We ran r²SCAN+rVV10 on the etch step *Ta + *OH + HF(g) + HF(g) → *Ta-F + HF(g) + H2O(g) (HF turning OH into H2O, with a second HF as the proton's relay) on amorphous Ta₂O₅ slab terminated with OH at an areal density of 4.7 nm⁻² (at a site with one Ta that starts bonded to O at 1.88, O at 1.89, O at 1.90, O at 1.91 and O at 2.05 Å, 1.27 nm² cell) (remark: one patch of a glass that a learned potential made; the surface is metastable, as it has a lower form) and found that its Ta-F distance at the transition state (a bond that the reaction forms) is 2.90 Å, its F-H distance at the transition state (a bond that the reaction forms) is 1.56 Å, its O-H distance at the transition state (a bond that the reaction forms) is 1.49 Å, its F···H distance in the TS, shorter of the two bonds that break is 0.96 Å, its F-H bond length at the saddle point, longer of two broken bonds is 0.98 Å and its scissile O–Ta bond length in the transition structure is 1.97 Å. When the etch step *TaO + *F → TaOF(g) (the Ta is an adatom, and takes F from the terrace) on Ta(110) with a terrace F coverage of 7.3 nm⁻² (A = 1.23 nm² per surface cell) is calculated with r²SCAN+rVV10, the interatomic Ta-F distance in the activated complex (bond made by the reaction) is 2.87 Å, the r‡(Ta-F), shorter of two cleaved bonds is 2.91 Å, the Ta-F interatomic distance at the saddle point, longer of two bonds the reaction breaks is 3.83 Å and the lower bound on the imaginary frequency of the first-order saddle point is 125 cm⁻¹.